crystal & case & theory & remark & result \\
\hline
α-cristobalite SiO2(101) with 4.9 single silanols per nm² & reaction O-H* + SiH3(NsBu2) → O-SiH2(NsBu2)* + H2 (first ligand exchange; NsBu2 = di-sec-butylamido), 1.63 nm² cell & HSE06-D3(BJ)//r²SCAN+rVV10 with a ωB97M-V cluster correction & r2SCAN+rVV10 missed its lab check on barriers & transition-state energy above the adsorbed reactants 1.65 eV; transition state energy E$_{TS}$ referenced to the non-interacting reactants 0.86 eV; E$_{a}$,rev (from adsorbed products) 2.48 eV; effective barrier with desorption included (largest climb from any state to a later one along the reaction path) 1.65 eV \\
(10$\bar{1}$0) surface of β-Si$_{3}$N$_{4}$ terminated by NH$_{2}$ (4.5 nm⁻²) and NH (4.5 nm⁻²) & etch step (*N)3SiF + HF(g) → (*N)2SiF2 + *NH (HF breaking the Si-N back bond, with a neighbouring group of the surface as the proton's relay), cell area 1.32 nm² & r²SCAN+rVV10 & this method missed its lab check on barriers & intrinsic activation barrier (referenced to the adsorbed reactants) 2.02 eV; transition state energy E$_{TS}$ referenced to the free reactants 1.07 eV; reverse barrier 1.51 eV \\
clean Si(111) 2×2 surface with Si adatoms & reaction Al(CH3)3(g) → Al(CH3)2* + CH3* (dissociative adsorption; Al(CH3)2 goes to the Si rest atom and CH3 to the Si adatom) at an adatom and the nearest rest atom (bare Si and bare Si), 1.54 nm² supercell & HSE06-D3(BJ)//r²SCAN+rVV10 & r2SCAN+rVV10 missed its lab check on barriers & transition-state energy relative to the adsorbed state 0.18 eV; relative energy of the transition state (zero = separated reactants) -1.09 eV; reverse barrier 1.49 eV \\